When arsenic substituting for silicon paired with scandium substituting for silicon in 4H-SiC (lowest-energy structure taken separately for each charge) is calculated with DD-r2SCAN (remark: not checked against measurements), the V$_{rel}$ (q = 0) is 11.6 Å3, the slope of the defect formation energy versus biaxial strain in the (001) plane (tensile positive) for charge state 0 is -364 meV/% and the strain derivative of the defect formation energy under uniaxial tension along [100], charge state 0 is -145 meV/%.